Simulation summary

CuMg₃₀MnO₃₂ (P4/mmm, no. 123) by r2SCAN+U → formation energy -2.94 eV atom⁻¹
P₂Ti (I4/mcm, no. 140) by r2SCAN meta-GGA → mass per unit volume 4.03 g cm⁻³, E_hull (compound itself excluded from the hull) 37 meV per atom, E_coh 4.67 eV atom⁻¹, DOS at EF 0.16 per eV per atom [experimental value: P2Ti (phase not stated): density = 4.272 g/cm³ (X-ray)]
BPt₂ (P-3m1, no. 164), (01-11) facet by vdW-DF-cx → surface energy 1.56 J/m2
Rh2HfGe (I4/mmm), (114) surface by r2SCAN meta-GGA → E_vac − EF 3.97 eV
CaHf₂Ru₄Ti (R-3m, no. 166) by r2SCAN meta-GGA → formation energy -0.50 eV atom⁻¹
Ba₂O₄Ti (I4/mmm, no. 139) by HSE06 hybrid DFT → theoretical Eg (direct) 3.51 eV, theoretical band gap with SOC 3.32 eV, mass per unit volume 6.04 g cm⁻³, E_hull (compound itself excluded from the hull) 37 meV per atom [experimental value: Ba2O4Ti (P21/c): density = 5.3 g/cm³ (pycnometric)]
InNTi₂ (R-3m, no. 166) by r2SCAN meta-GGA → mass per unit volume 6.32 g cm⁻³, E_coh 5.22 eV atom⁻¹, DOS at EF 0.713 per eV per atom [experimental value: InNTi2 (P63/mmc): density = 6.54 g/cm³ (theoretical density from lattice parameters)]
alpha-O₃SiSr (C2/c, no. 15), Hᵢ center by r2SCAN, against HSE06's band edges → defect donor level below the conduction band edge 2.16 eV, ionization energy of the deepest defect level, measured from the nearer band edge 2.16 eV, acceptor level above the VBM 4.26 eV, formation energy of interstitial H⁺ with the Fermi level at the valence band maximum (H₂ gas reference) -2.09 eV
MoPS₈Se₈Si₆ (P1, no. 1) by r2SCAN+rVV10 → maximum on-site magnetic moment 1.91 Bohr magnetons, magnetization 0.06 T
ClCs₂Ir₂P₂ (I4/mmm, no. 139) by r2SCAN+rVV10 → formation energy -1.20 eV atom⁻¹
O₂SrZn (Pnma, no. 62), (101) facet by r2SCAN+rVV10 → E_vac − E_VBM 4.27 eV
O₃ScTi (Pnma, no. 62), (210) facet by r2SCAN meta-GGA → surface energy 1.56 J/m2
IrZn (P-6m2, no. 187) by GGA-PBEsol → cell volume per atom 13.7 Å^3/atom
ThTaN3 (Pnma) by HSE06 hybrid DFT → theoretical band gap 1.53 eV
Hg₂₉Li₄Mn₂Se₃₂ (Cm, no. 8) by r2SCAN+rVV10 → magnetic moment 0.00 Bohr magnetons per atom
FKO₃Te (P2₁/c, no. 14) by r2SCAN+rVV10 → magnetic moment 0.00 Bohr magnetons per atom
Hg₂O₃Zn (Cmc2₁, no. 36) by r2SCAN meta-GGA (remark: without spin-orbit coupling) → theoretical band gap 0.00 eV
BaLiN₉Sr₆Ti₂Zn₂ (P4/nmm, no. 129) by r2SCAN meta-GGA → magnetic moment 0.00 Bohr magnetons per atom
NiO₄Se (Cmcm, no. 63), (011) facet by r2SCAN+U → surface energy 0.63 J/m2
Ge11Si6 (Imm2), (100) surface by the study of adsorption in HSE06+D4 (starting from r2SCAN's structures) (remark: at this coverage) → H* adsorption energy ΔE_ads (hybrid DFT, HSE06+D4) 0.01 eV
BaCu₂Mg₂P₄Sr₂ (P-3m1, no. 164) by HSE06 hybrid DFT → cell volume per atom 22.6 Å^3/atom
stillwellite-type BO₅PSr by r2SCAN meta-GGA → magnetic moment 0.00 Bohr magnetons per atom
AlGeTe (R-3m, no. 166) by HSE06 hybrid DFT → theoretical Eg (direct) 1.11 eV, theoretical band gap with SOC 1.03 eV
MoPt5Si (P4/mmm) by r2SCAN meta-GGA → K0 244 GPa